Relaxed structures from a DFT study of interstitial F at the Σ3 (111)[1-10] symmetric tilt grain boundary in diamond-cubic Si

They can include metastable forms and reference structures, such as a clean host or a free molecule. Learned potentials proposed many of the starting structures, and made any amorphous part.

A periodic cell (FSi180, charge +1), relaxed in r2SCAN:
181
Lattice="11.549 0 0 5.7745 10.0017 0 0 0 31.4711" pbc="T T T"
Si 3.834 1.116 1.181
Si 7.683 1.118 1.176
Si 11.527 1.123 1.173
Si 5.752 4.45 1.179
Si 9.584 4.467 1.156
Si 13.459 4.454 1.177
Si 7.674 7.791 1.173
Si 11.53 7.785 1.175
Si 15.381 7.786 1.176
Si 11.508 3.36 1.918
Si 1.904 0.012 1.963
Si 5.76 0.004 1.963
Si 9.607 0.007 1.962
Si 3.831 3.335 1.976
Si 7.676 3.34 1.964
Si 5.754 6.673 1.964
Si 9.597 6.684 1.957
Si 13.456 6.676 1.963
Si 1.889 0.009 4.32
Si 5.77 0.001 4.317
Si 9.608 0.007 4.316
Si 3.828 3.344 4.338
Si 7.666 3.343 4.321
Si 11.464 3.388 4.256
Si 5.753 6.669 4.318
Si 9.584 6.693 4.311
Si 13.454 6.677 4.316
Si 1.832 2.268 5
Si 5.755 2.209 5.121
Si 9.594 2.231 5.097
Si 3.827 5.565 5.108
Si 7.675 5.564 5.112
Si 11.512 5.595 5.093
Si 5.751 8.89 5.103
Si 9.608 8.919 5.098
Si 13.467 8.894 5.11
Si 1.495 2.492 7.291
Si 11.465 5.645 7.449
Si 5.952 2.196 7.478
Si 9.651 2.252 7.455
Si 3.832 5.527 7.459
Si 7.666 5.552 7.469
Si 9.619 8.838 7.454
Si 5.774 8.873 7.456
Si 13.506 8.879 7.466
F 3.061 1.968 7.869
Si 7.819 1.081 8.287
Si 11.508 1.079 8.283
Si 5.76 4.414 8.277
Si 9.6 4.465 8.271
Si 13.363 4.585 8.259
Si 15.413 7.747 8.268
Si 7.688 7.769 8.281
Si 11.564 7.816 8.282
Si 4.298 0.874 8.445
Si 7.753 1.097 10.644
Si 11.585 1.11 10.639
Si 5.796 4.429 10.629
Si 9.633 4.439 10.626
Si 13.474 4.421 10.615
Si 7.713 7.758 10.633
Si 11.573 7.757 10.64
Si 15.419 7.76 10.625
Si 3.937 1.052 10.735
Si 3.871 3.319 11.398
Si 7.72 3.321 11.42
Si 11.555 3.329 11.419
Si 5.789 6.649 11.419
Si 13.501 6.643 11.415
Si 9.641 6.656 11.42
Si 7.728 9.975 11.416
Si 15.443 9.979 11.426
Si 11.64 9.955 11.48
Si 3.862 3.317 13.76
Si 7.718 3.321 13.774
Si 11.563 3.322 13.774
Si 13.493 6.649 13.772
Si 5.792 6.652 13.773
Si 9.642 6.655 13.774
Si 7.723 9.988 13.773
Si 11.596 9.978 13.818
Si 15.429 9.985 13.78
Si 1.94 2.21 14.556
Si 5.792 2.212 14.559
Si 9.641 2.208 14.561
Si 3.868 5.538 14.557
Si 7.717 5.543 14.56
Si 11.566 5.544 14.561
Si 5.801 8.873 14.563
Si 9.648 8.876 14.563
Si 13.516 8.864 14.581
Si 1.937 2.212 16.932
Si 5.786 2.214 16.935
Si 9.636 2.211 16.936
Si 3.863 5.543 16.933
Si 7.713 5.546 16.935
Si 11.562 5.546 16.936
Si 5.792 8.878 16.938
Si 9.639 8.88 16.938
Si 13.497 8.874 16.95
Si 3.86 3.322 17.721
Si 7.711 3.324 17.721
Si 11.561 3.324 17.72
Si 5.787 6.656 17.721
Si 9.636 6.657 17.722
Si 13.488 6.652 17.726
Si 7.714 9.993 17.722
Si 11.565 9.991 17.719
Si 15.417 9.992 17.727
Si 3.856 3.326 20.075
Si 7.706 3.327 20.075
Si 11.556 3.327 20.075
Si 5.781 6.66 20.075
Si 9.631 6.661 20.076
Si 13.482 6.658 20.079
Si 7.707 9.995 20.076
Si 11.557 9.995 20.074
Si 15.409 9.995 20.079
Si 3.857 1.104 20.856
Si 7.706 1.105 20.857
Si 11.557 1.105 20.859
Si 5.78 4.438 20.856
Si 9.63 4.438 20.856
Si 13.48 4.437 20.859
Si 7.705 7.772 20.856
Si 11.556 7.772 20.856
Si 15.405 7.772 20.858
Si 3.85 1.108 23.211
Si 7.7 1.108 23.213
Si 11.55 1.108 23.215
Si 5.775 4.441 23.212
Si 9.625 4.442 23.213
Si 13.474 4.441 23.214
Si 7.7 7.776 23.212
Si 11.55 7.776 23.212
Si 15.399 7.775 23.214
Si 1.925 2.22 23.996
Si 5.774 2.219 23.993
Si 9.624 2.22 23.995
Si 3.849 5.553 23.995
Si 7.699 5.554 23.994
Si 11.548 5.554 23.994
Si 5.774 8.887 23.995
Si 9.624 8.888 23.993
Si 13.473 8.887 23.995
Si 5.767 2.222 26.348
Si 7.692 5.557 26.349
Si 9.618 8.893 26.348
Si 1.918 2.224 26.351
Si 9.618 2.223 26.351
Si 3.843 5.556 26.351
Si 11.542 5.558 26.351
Si 5.769 8.891 26.352
Si 13.468 8.891 26.351
Si 1.918 0.002 27.132
Si 5.767 0.001 27.132
Si 9.617 0.001 27.132
Si 3.843 3.334 27.132
Si 7.69 3.334 27.129
Si 11.542 3.336 27.133
Si 5.767 6.668 27.132
Si 9.616 6.671 27.128
Si 13.467 6.668 27.132
Si 1.913 0.006 29.486
Si 5.763 0.003 29.487
Si 9.612 0.004 29.486
Si 3.837 3.336 29.486
Si 7.681 3.337 29.482
Si 11.535 3.341 29.488
Si 5.761 6.671 29.487
Si 9.609 6.678 29.481
Si 13.462 6.671 29.487
Si 3.837 1.115 30.275
Si 7.687 1.116 30.272
Si 11.535 1.117 30.269
Si 5.759 4.448 30.274
Si 13.463 4.449 30.272
Si 9.602 4.455 30.258
Si 7.683 7.786 30.269
Si 11.536 7.782 30.271
Si 15.386 7.784 30.272

A periodic cell (FSi180, charge +1), relaxed in r2SCAN:
181
Lattice="11.549 0 0 5.7745 10.0017 0 0 0 31.4711" pbc="T T T"
Si 3.851 1.121 1.184
Si 7.701 1.121 1.181
Si 11.55 1.121 1.184
Si 5.775 4.455 1.183
Si 9.626 4.455 1.183
Si 13.475 4.455 1.183
Si 7.701 7.789 1.184
Si 11.551 7.789 1.183
Si 15.399 7.789 1.183
Si 1.923 0.009 1.975
Si 5.773 0.009 1.973
Si 9.622 0.009 1.973
Si 3.848 3.343 1.975
Si 7.698 3.342 1.97
Si 11.548 3.343 1.975
Si 5.772 6.677 1.972
Si 9.623 6.677 1.972
Si 13.472 6.677 1.974
Si 1.93 0.002 4.329
Si 5.78 0.002 4.326
Si 9.628 0.002 4.326
Si 3.854 3.336 4.328
Si 7.704 3.333 4.322
Si 11.554 3.336 4.328
Si 5.778 6.669 4.325
Si 9.63 6.669 4.324
Si 13.479 6.67 4.328
Si 1.928 2.224 5.115
Si 5.778 2.224 5.111
Si 9.627 2.224 5.111
Si 3.852 5.558 5.114
Si 7.702 5.555 5.101
Si 11.553 5.558 5.114
Si 5.776 8.891 5.11
Si 9.629 8.891 5.11
Si 13.477 8.892 5.114
Si 1.932 2.217 7.471
Si 5.782 2.217 7.467
Si 9.63 2.217 7.466
Si 7.706 5.546 7.452
Si 3.855 5.551 7.47
Si 11.557 5.551 7.47
Si 5.779 8.882 7.465
Si 9.634 8.882 7.465
Si 13.481 8.886 7.471
Si 3.858 1.103 8.25
Si 11.553 1.103 8.25
Si 5.783 4.441 8.248
Si 9.628 4.44 8.248
Si 7.706 7.765 8.233
Si 7.705 1.107 8.257
Si 13.48 4.439 8.259
Si 11.557 7.773 8.259
Si 15.403 7.773 8.259
Si 3.86 1.097 10.604
Si 7.706 1.103 10.614
Si 11.553 1.096 10.604
Si 5.785 4.438 10.602
Si 9.628 4.437 10.602
Si 13.481 4.432 10.617
Si 7.706 7.753 10.581
Si 11.56 7.766 10.616
Si 15.401 7.766 10.617
Si 3.866 3.32 11.386
Si 7.706 3.328 11.398
Si 11.546 3.32 11.388
Si 5.784 6.659 11.393
Si 9.629 6.659 11.392
Si 13.48 6.652 11.416
Si 7.706 9.968 11.356
Si 11.558 9.99 11.4
Si 15.403 9.99 11.4
Si 3.853 3.307 13.735
Si 11.556 3.307 13.736
Si 5.771 6.651 13.747
Si 9.639 6.651 13.747
Si 7.705 9.925 13.697
Si 7.705 3.331 13.755
Si 13.48 6.64 13.775
Si 11.559 9.991 13.756
Si 15.401 9.991 13.756
Si 1.932 2.123 14.449
Si 5.781 2.217 14.542
Si 9.628 2.216 14.543
Si 7.705 5.56 14.544
Si 5.775 8.873 14.543
Si 9.635 8.873 14.543
Si 13.479 8.872 14.549
Si 3.868 5.532 14.563
Si 11.542 5.531 14.562
F 13.473 4.205 15.938
Si 1.927 2.556 16.766
Si 5.793 2.244 16.918
Si 9.606 2.243 16.918
Si 3.892 5.602 16.939
Si 7.7 5.602 16.919
Si 11.509 5.603 16.938
Si 13.474 8.902 16.923
Si 5.815 8.969 16.918
Si 9.585 8.971 16.916
Si 5.778 0.019 17.705
Si 9.626 0.018 17.705
Si 1.925 0.182 17.672
Si 7.701 3.37 17.711
Si 5.798 6.737 17.72
Si 9.604 6.737 17.72
Si 13.477 6.68 17.715
Si 3.915 3.365 17.755
Si 11.487 3.363 17.758
Si 1.921 0.058 20.029
Si 5.769 0.032 20.061
Si 9.622 0.032 20.061
Si 3.862 3.364 20.093
Si 7.696 3.371 20.066
Si 11.529 3.364 20.095
Si 5.782 6.717 20.07
Si 9.609 6.717 20.07
Si 13.47 6.702 20.066
Si 7.697 1.143 20.848
Si 3.847 1.138 20.861
Si 11.546 1.137 20.862
Si 5.781 4.489 20.865
Si 9.611 4.49 20.865
Si 13.472 4.475 20.85
Si 7.696 7.838 20.858
Si 11.547 7.812 20.854
Si 15.396 7.811 20.855
Si 3.846 1.14 23.214
Si 7.694 1.143 23.206
Si 11.542 1.14 23.215
Si 5.775 4.484 23.217
Si 9.613 4.484 23.218
Si 13.469 4.475 23.207
Si 7.694 7.823 23.213
Si 11.543 7.811 23.21
Si 15.394 7.811 23.211
Si 1.921 2.253 23.995
Si 5.772 2.256 23.994
Si 9.619 2.256 23.995
Si 3.845 5.588 23.996
Si 7.696 5.598 24.004
Si 11.546 5.588 23.995
Si 5.769 8.922 24.004
Si 9.623 8.922 24.003
Si 13.47 8.922 23.995
Si 1.92 2.248 26.351
Si 5.771 2.249 26.35
Si 9.618 2.249 26.351
Si 3.844 5.582 26.352
Si 7.694 5.587 26.358
Si 11.545 5.582 26.352
Si 5.769 8.916 26.357
Si 9.621 8.916 26.357
Si 13.469 8.917 26.351
Si 1.922 0.025 27.139
Si 5.773 0.027 27.138
Si 9.62 0.027 27.138
Si 3.847 3.359 27.136
Si 7.697 3.361 27.136
Si 11.546 3.359 27.136
Si 5.77 6.693 27.141
Si 9.623 6.693 27.141
Si 13.471 6.693 27.137
Si 1.92 0.018 29.492
Si 5.77 0.018 29.491
Si 9.619 0.018 29.491
Si 3.845 3.352 29.49
Si 7.694 3.353 29.49
Si 11.544 3.352 29.489
Si 5.769 6.686 29.493
Si 9.62 6.686 29.493
Si 13.469 6.686 29.49
Si 3.849 1.129 30.282
Si 7.698 1.129 30.28
Si 11.548 1.129 30.282
Si 5.773 4.462 30.281
Si 9.623 4.462 30.281
Si 13.473 4.462 30.281
Si 7.698 7.796 30.282
Si 11.549 7.797 30.281
Si 15.396 7.797 30.281

A periodic cell (FSi180, charge +1), relaxed in r2SCAN:
181
Lattice="11.549 0 0 5.7745 10.0017 0 0 0 31.4711" pbc="T T T"
Si 3.854 1.113 1.199
Si 7.704 1.114 1.199
Si 11.554 1.114 1.2
Si 5.779 4.447 1.2
Si 9.628 4.448 1.201
Si 13.478 4.449 1.201
Si 7.703 7.779 1.196
Si 11.553 7.782 1.2
Si 15.403 7.782 1.2
Si 5.78 0.002 1.985
Si 9.629 0.002 1.985
Si 3.854 3.335 1.984
Si 7.704 3.335 1.986
Si 11.553 3.336 1.986
Si 5.779 6.668 1.983
Si 9.628 6.67 1.984
Si 13.478 6.67 1.986
Si 7.704 10 1.981
Si 3.854 3.327 4.337
Si 7.704 3.329 4.34
Si 11.553 3.329 4.34
Si 5.779 6.66 4.336
Si 9.628 6.662 4.338
Si 13.478 6.664 4.34
Si 7.704 9.988 4.333
Si 11.554 9.997 4.34
Si 15.403 9.996 4.34
Si 1.929 2.207 5.108
Si 5.779 2.217 5.121
Si 9.629 2.217 5.121
Si 3.853 5.549 5.119
Si 7.704 5.55 5.121
Si 11.552 5.553 5.121
Si 5.778 8.88 5.117
Si 9.631 8.883 5.121
Si 13.478 8.885 5.123
Si 1.928 2.19 7.459
Si 5.779 2.213 7.478
Si 9.631 2.212 7.477
Si 3.852 5.54 7.475
Si 7.704 5.545 7.477
Si 11.55 5.548 7.478
Si 5.779 8.87 7.472
Si 9.632 8.877 7.479
Si 13.479 8.882 7.481
Si 13.472 4.409 8.223
Si 3.856 1.096 8.26
Si 7.705 1.104 8.259
Si 11.552 1.087 8.253
Si 5.779 4.434 8.261
Si 9.628 4.433 8.261
Si 7.707 7.766 8.26
Si 11.558 7.771 8.271
Si 15.401 7.763 8.259
Si 3.857 1.087 10.618
Si 7.704 1.113 10.615
Si 11.553 1.072 10.608
Si 5.778 4.434 10.617
Si 9.627 4.43 10.618
Si 13.469 4.365 10.568
Si 7.71 7.767 10.616
Si 11.549 7.765 10.635
Si 15.411 7.752 10.618
Si 13.48 6.591 11.316
Si 5.794 -0.001 11.413
Si 3.857 3.312 11.395
Si 7.701 3.33 11.411
Si 11.536 3.288 11.392
Si 5.789 6.655 11.403
Si 9.628 6.651 11.407
Si 7.708 9.982 11.416
Si 15.388 9.981 11.391
Si 13.452 6.16 13.603
Si 9.677 0.003 13.743
Si 11.509 3.201 13.746
Si 3.813 3.336 13.75
Si 5.719 0.159 13.766
Si 7.694 3.362 13.765
Si 5.794 6.677 13.754
Si 9.66 6.668 13.757
Si 7.728 9.973 13.774
F 13.117 7.738 14.293
Si 1.921 2.191 14.575
Si 9.579 2.199 14.584
Si 5.741 2.332 14.586
Si 11.474 5.375 14.553
Si 3.906 5.529 14.575
Si 7.723 5.582 14.567
Si 5.795 8.885 14.59
Si 9.671 8.892 14.585
Si 13.463 9.394 14.743
Si 1.928 2.241 16.949
Si 3.844 5.597 16.945
Si 7.707 5.589 16.942
Si 11.564 5.58 16.923
Si 5.761 2.286 16.961
Si 9.636 2.27 16.96
Si 5.78 8.918 16.963
Si 9.639 8.918 16.959
Si 13.486 9.04 17.061
Si 1.935 0.024 17.746
Si 3.832 3.38 17.748
Si 7.703 3.373 17.744
Si 11.568 3.372 17.744
Si 5.78 6.694 17.736
Si 9.637 6.691 17.728
Si 13.473 6.743 17.688
Si 5.743 0.078 17.79
Si 9.674 0.073 17.799
Si 1.932 0.028 20.102
Si 9.646 0.046 20.139
Si 5.764 0.052 20.132
Si 3.845 3.373 20.102
Si 7.704 3.37 20.099
Si 11.556 3.366 20.099
Si 5.777 6.695 20.092
Si 9.635 6.694 20.087
Si 13.474 6.721 20.064
Si 3.839 1.155 20.9
Si 7.705 1.151 20.892
Si 11.57 1.151 20.901
Si 5.776 4.476 20.881
Si 9.631 4.476 20.88
Si 13.473 4.497 20.869
Si 7.707 7.803 20.872
Si 11.55 7.818 20.875
Si 15.403 7.811 20.875
Si 7.704 1.143 23.246
Si 5.778 4.472 23.237
Si 9.63 4.473 23.237
Si 13.476 4.483 23.23
Si 7.705 7.802 23.231
Si 11.554 7.808 23.233
Si 15.402 7.805 23.233
Si 3.848 1.145 23.251
Si 11.561 1.143 23.252
Si 1.929 2.262 24.029
Si 5.778 2.251 24.025
Si 9.631 2.251 24.024
Si 3.854 5.585 24.02
Si 7.704 5.581 24.019
Si 11.552 5.587 24.02
Si 5.78 8.915 24.015
Si 9.627 8.917 24.016
Si 13.478 8.917 24.018
Si 1.929 2.249 26.382
Si 5.779 2.244 26.379
Si 9.63 2.244 26.379
Si 3.854 5.577 26.376
Si 7.704 5.576 26.375
Si 11.553 5.578 26.376
Si 5.78 8.909 26.372
Si 9.628 8.91 26.373
Si 13.479 8.91 26.374
Si 1.929 0.021 27.153
Si 5.779 0.019 27.156
Si 9.63 0.019 27.155
Si 3.855 3.356 27.162
Si 7.704 3.353 27.159
Si 11.552 3.356 27.161
Si 5.779 6.687 27.156
Si 9.628 6.687 27.156
Si 13.478 6.688 27.157
Si 1.929 0.013 29.508
Si 5.779 0.012 29.51
Si 9.629 0.012 29.51
Si 3.855 3.347 29.514
Si 7.704 3.346 29.512
Si 11.553 3.348 29.514
Si 5.779 6.679 29.51
Si 9.629 6.68 29.51
Si 13.478 6.68 29.511
Si 3.854 1.122 30.295
Si 7.704 1.122 30.295
Si 11.554 1.123 30.296
Si 5.78 4.457 30.297
Si 9.628 4.457 30.298
Si 13.478 4.457 30.298
Si 7.704 7.79 30.293
Si 11.553 7.79 30.296
Si 15.403 7.79 30.296

A periodic cell (FSi180, charge +1), relaxed in r2SCAN:
181
Lattice="11.549 0 0 5.7745 10.0017 0 0 0 31.4711" pbc="T T T"
Si 3.852 1.118 1.19
Si 7.702 1.118 1.192
Si 11.553 1.118 1.19
Si 5.777 4.451 1.19
Si 9.627 4.451 1.19
Si 13.477 4.452 1.19
Si 7.702 7.786 1.19
Si 11.55 7.785 1.195
Si 15.403 7.785 1.194
Si 1.925 0.006 1.98
Si 5.774 0.006 1.98
Si 9.626 0.007 1.98
Si 3.85 3.34 1.979
Si 7.7 3.34 1.98
Si 11.55 3.34 1.979
Si 5.776 6.673 1.981
Si 9.623 6.673 1.981
Si 13.474 6.673 1.98
Si 1.93 0.002 4.332
Si 5.779 0.002 4.332
Si 9.63 0.002 4.332
Si 3.855 3.335 4.332
Si 7.704 3.336 4.333
Si 11.554 3.335 4.332
Si 5.78 6.669 4.333
Si 9.628 6.669 4.333
Si 13.479 6.669 4.332
Si 1.929 2.224 5.116
Si 5.778 2.224 5.117
Si 9.628 2.224 5.117
Si 3.854 5.557 5.115
Si 7.703 5.557 5.119
Si 11.552 5.557 5.115
Si 5.779 8.892 5.116
Si 9.627 8.892 5.116
Si 13.478 8.892 5.113
Si 1.931 2.219 7.471
Si 5.78 2.219 7.472
Si 9.631 2.219 7.472
Si 3.856 5.552 7.469
Si 7.705 5.553 7.474
Si 11.555 5.552 7.469
Si 5.781 8.887 7.471
Si 9.63 8.887 7.471
Si 13.48 8.887 7.467
Si 11.555 7.775 8.25
Si 3.854 1.107 8.256
Si 7.705 1.106 8.253
Si 11.554 1.107 8.256
Si 5.779 4.441 8.256
Si 9.63 4.441 8.256
Si 13.479 4.442 8.253
Si 7.704 7.776 8.257
Si 15.403 7.775 8.25
Si 3.855 1.104 10.612
Si 7.706 1.102 10.607
Si 11.556 1.104 10.611
Si 5.781 4.437 10.611
Si 9.631 4.438 10.611
Si 13.48 4.44 10.607
Si 7.706 7.772 10.612
Si 11.557 7.771 10.603
Si 15.403 7.771 10.604
Si 3.853 3.327 11.394
Si 7.705 3.322 11.392
Si 11.557 3.327 11.393
Si 5.777 6.661 11.391
Si 9.634 6.662 11.39
Si 13.479 6.661 11.394
Si 7.705 9.994 11.4
Si 11.555 9.991 11.39
Si 15.404 9.99 11.39
Si 3.852 3.327 13.746
Si 7.707 3.328 13.743
Si 11.562 3.327 13.745
Si 5.779 6.662 13.742
Si 9.634 6.662 13.741
Si 13.481 6.66 13.749
Si 11.555 9.989 13.742
Si 15.407 9.989 13.741
Si 7.706 9.994 13.754
Si 1.931 2.214 14.55
Si 5.775 2.209 14.523
Si 9.637 2.209 14.52
Si 3.855 5.548 14.541
Si 11.555 5.548 14.541
Si 7.707 5.555 14.522
Si 5.78 8.881 14.543
Si 9.631 8.881 14.544
Si 13.48 8.883 14.542
Si 1.928 2.213 16.927
Si 5.76 2.187 16.889
Si 9.646 2.186 16.887
Si 7.702 5.521 16.884
Si 3.849 5.553 16.915
Si 11.554 5.553 16.915
Si 5.776 8.868 16.918
Si 9.63 8.868 16.918
Si 13.477 8.885 16.918
Si 7.707 3.249 17.634
Si 3.861 3.327 17.713
Si 11.55 3.327 17.714
Si 5.778 6.649 17.711
Si 9.632 6.65 17.713
Si 13.479 6.662 17.713
Si 7.705 9.983 17.715
Si 11.548 9.984 17.715
Si 15.412 9.984 17.714
F 7.693 5.299 19.363
Si 7.702 3.592 19.984
Si 5.806 0.053 20.071
Si 9.597 0.055 20.069
Si 3.823 3.327 20.074
Si 11.577 3.329 20.074
Si 5.741 6.679 20.088
Si 9.662 6.681 20.09
Si 13.476 6.696 20.069
Si 7.7 9.989 20.074
Si 7.7 1.241 20.824
Si 3.846 1.105 20.855
Si 11.558 1.107 20.855
Si 5.69 4.434 20.927
Si 9.711 4.438 20.922
Si 13.476 4.464 20.857
Si 7.703 7.774 20.866
Si 11.567 7.822 20.858
Si 15.386 7.821 20.859
Si 3.849 1.125 23.213
Si 7.699 1.149 23.184
Si 11.549 1.125 23.213
Si 13.473 4.465 23.215
Si 7.698 7.795 23.218
Si 11.558 7.809 23.214
Si 15.389 7.809 23.214
Si 5.749 4.457 23.259
Si 9.647 4.457 23.255
Si 1.925 2.237 24
Si 5.773 2.227 24.016
Si 9.627 2.228 24.014
Si 3.836 5.586 24.022
Si 7.7 5.567 24
Si 11.563 5.585 24.021
Si 5.775 8.904 24.005
Si 9.625 8.903 24.005
Si 13.474 8.927 24.005
Si 1.924 2.239 26.356
Si 5.772 2.233 26.368
Si 9.625 2.234 26.366
Si 3.84 5.581 26.372
Si 7.698 5.57 26.356
Si 11.556 5.581 26.371
Si 5.773 8.906 26.36
Si 9.625 8.906 26.36
Si 13.473 8.917 26.361
Si 1.926 0.015 27.143
Si 7.701 3.348 27.145
Si 3.85 3.351 27.145
Si 11.552 3.351 27.144
Si 5.777 6.683 27.146
Si 9.624 6.683 27.146
Si 5.774 0.013 27.155
Si 9.628 0.014 27.154
Si 13.475 6.695 27.159
Si 1.923 0.012 29.497
Si 5.772 0.01 29.505
Si 9.623 0.011 29.504
Si 3.847 3.346 29.498
Si 7.698 3.345 29.498
Si 11.548 3.347 29.498
Si 5.773 6.679 29.499
Si 9.622 6.679 29.499
Si 13.472 6.685 29.509
Si 3.85 1.124 30.289
Si 7.701 1.123 30.291
Si 11.552 1.124 30.289
Si 5.776 4.456 30.288
Si 9.626 4.456 30.288
Si 13.476 4.458 30.288
Si 7.701 7.791 30.289
Si 11.548 7.791 30.295
Si 15.403 7.791 30.294

A periodic cell (FSi180, charge +1), relaxed in r2SCAN:
181
Lattice="11.549 0 0 5.7745 10.0017 0 0 0 31.4711" pbc="T T T"
Si 3.843 1.115 1.187
Si 7.694 1.115 1.19
Si 11.543 1.115 1.185
Si 5.768 4.449 1.185
Si 9.618 4.449 1.185
Si 13.467 4.448 1.183
Si 7.693 7.783 1.184
Si 11.543 7.782 1.186
Si 15.393 7.782 1.185
Si 1.916 0.003 1.976
Si 5.765 0.003 1.975
Si 9.617 0.003 1.975
Si 3.84 3.338 1.973
Si 7.691 3.339 1.975
Si 11.541 3.337 1.974
Si 5.766 6.671 1.974
Si 9.615 6.671 1.975
Si 13.466 6.67 1.973
Si 1.922 0.002 4.329
Si 5.771 0.002 4.327
Si 9.622 0.002 4.328
Si 3.845 3.337 4.326
Si 7.696 3.338 4.328
Si 11.546 3.336 4.327
Si 5.772 6.67 4.328
Si 9.621 6.67 4.329
Si 13.471 6.669 4.325
Si 1.921 2.225 5.111
Si 5.769 2.226 5.107
Si 9.62 2.225 5.109
Si 3.846 5.559 5.11
Si 7.696 5.56 5.113
Si 11.545 5.559 5.111
Si 5.771 8.893 5.113
Si 9.62 8.893 5.114
Si 13.47 8.891 5.107
Si 1.923 2.224 7.467
Si 5.771 2.224 7.461
Si 9.623 2.223 7.464
Si 3.848 5.556 7.466
Si 7.699 5.558 7.468
Si 11.549 5.556 7.467
Si 5.775 8.89 7.468
Si 9.624 8.891 7.47
Si 13.473 8.887 7.461
Si 7.695 1.109 8.235
Si 11.548 1.112 8.25
Si 5.773 4.446 8.248
Si 9.624 4.445 8.249
Si 15.398 7.779 8.248
Si 3.849 1.114 8.251
Si 13.474 4.446 8.253
Si 7.7 7.78 8.254
Si 11.55 7.779 8.251
Si 3.85 1.114 10.607
Si 7.693 1.105 10.585
Si 11.549 1.111 10.605
Si 5.776 4.444 10.603
Si 9.626 4.442 10.605
Si 13.476 4.444 10.61
Si 7.703 7.779 10.61
Si 11.554 7.775 10.607
Si 15.4 7.777 10.603
Si 1.927 0.004 11.391
Si 9.616 0.003 11.374
Si 3.854 3.338 11.398
Si 7.7 3.322 11.374
Si 11.551 3.333 11.392
Si 5.777 6.668 11.39
Si 9.63 6.665 11.391
Si 13.48 6.667 11.397
Si 11.549 10 11.386
Si 1.93 0.008 13.744
Si 9.611 0.004 13.722
Si 7.7 3.316 13.722
Si 11.555 3.334 13.745
Si 5.776 6.665 13.742
Si 9.636 6.663 13.743
Si 11.547 9.997 13.739
Si 3.857 3.345 13.753
Si 13.489 6.663 13.752
Si 1.932 2.234 14.545
Si 5.776 2.218 14.538
Si 9.627 2.222 14.534
Si 7.707 5.533 14.499
Si 11.563 5.554 14.545
Si 5.76 8.905 14.5
Si 9.625 8.889 14.535
Si 13.472 8.89 14.538
Si 3.861 5.562 14.578
Si 5.768 2.218 16.913
Si 9.632 2.231 16.91
Si 1.95 2.257 16.916
Si 7.73 5.486 16.85
Si 11.587 5.568 16.916
Si 9.614 8.89 16.905
Si 13.461 8.894 16.913
Si 5.724 8.96 16.851
Si 3.962 5.627 16.952
Si 1.91 0.034 17.69
Si 9.6 0.015 17.699
Si 7.701 3.306 17.699
Si 11.564 3.343 17.702
Si 3.873 3.383 17.703
Si 9.646 6.639 17.689
Si 13.527 6.663 17.702
Si 11.531 9.993 17.699
Si 5.977 6.782 17.789
F 7.478 7.655 18.406
Si 1.908 0 20.067
Si 3.838 3.326 20.06
Si 7.688 3.339 20.06
Si 11.539 3.336 20.06
Si 5.708 6.636 20.142
Si 9.608 6.665 20.066
Si 13.454 6.673 20.059
Si 11.531 9.999 20.059
Si 15.391 9.999 20.06
Si 7.686 1.109 20.843
Si 13.465 4.445 20.846
Si 3.829 1.106 20.852
Si 11.54 1.114 20.853
Si 5.75 4.417 20.88
Si 9.617 4.444 20.852
Si 7.667 7.766 20.885
Si 11.529 7.771 20.851
Si 15.357 7.779 20.879
Si 3.841 1.113 23.21
Si 7.687 1.113 23.205
Si 11.535 1.113 23.209
Si 5.766 4.437 23.229
Si 9.612 4.445 23.209
Si 13.463 4.448 23.204
Si 7.697 7.787 23.232
Si 11.538 7.784 23.21
Si 15.379 7.789 23.229
Si 1.915 2.224 23.993
Si 5.766 2.216 24.009
Si 9.612 2.223 23.998
Si 3.839 5.557 23.997
Si 7.691 5.559 24.004
Si 11.539 5.558 23.992
Si 5.766 8.893 24.005
Si 9.62 8.895 24.01
Si 13.458 8.896 24.009
Si 1.914 2.225 26.349
Si 11.538 5.559 26.349
Si 5.764 2.22 26.362
Si 9.611 2.224 26.354
Si 3.838 5.559 26.353
Si 7.689 5.555 26.357
Si 5.76 8.896 26.357
Si 9.618 8.896 26.362
Si 13.459 8.896 26.362
Si 1.916 0.003 27.139
Si 9.614 0.003 27.145
Si 3.84 3.335 27.139
Si 7.691 3.334 27.145
Si 11.54 3.336 27.136
Si 5.766 6.67 27.138
Si 9.616 6.67 27.139
Si 13.464 6.67 27.139
Si 5.766 0.003 27.155
Si 1.913 0.003 29.492
Si 5.763 0.003 29.504
Si 9.611 0.003 29.496
Si 3.838 3.336 29.492
Si 7.688 3.335 29.496
Si 11.537 3.336 29.49
Si 5.763 6.67 29.491
Si 9.613 6.67 29.492
Si 13.462 6.67 29.492
Si 3.84 1.114 30.286
Si 7.692 1.114 30.29
Si 11.541 1.114 30.283
Si 5.766 4.447 30.283
Si 9.617 4.447 30.283
Si 13.465 4.447 30.281
Si 7.691 7.781 30.282
Si 11.541 7.78 30.285
Si 15.39 7.781 30.283
